Simulation summary

At the r2SCAN+U level, Ni4TiGeO8 (F-43m) shows a calculated density of 5.62 g cm⁻³ and a signed distance to the hull of all other phases (positive above) of 2 meV/atom.
According to r2SCAN+rVV10, CdMg2Se2Te (Cmc21, orthorhombic) has a calculated density of 4.29 g cm⁻³, a signed distance to the hull of all other phases (positive above) of 56 meV/atom and a cohesion energy of 3.23 eV atom⁻¹.
At the DFT (r2SCAN) level, rhombohedral perovskite AlBiO3 shows a calculated density of 8.49 g cm⁻³, a signed distance to the hull of all other phases (positive above) of 52 meV/atom and a cohesion energy of 5.13 eV atom⁻¹. As measured, AlBiO3 (R3c) has a density of 8.201 g/cm³ (perovskite, from unit-cell volume).
At the DFT (r2SCAN) level, Au5GaZn (Cmcm, orthorhombic) shows a calculated density of 15.34 g cm⁻³, a signed distance to the hull of all other phases (positive above) of 23 meV/atom, a cohesion energy of 3.19 eV atom⁻¹ and a N(EF) of 0.27 per eV per atom.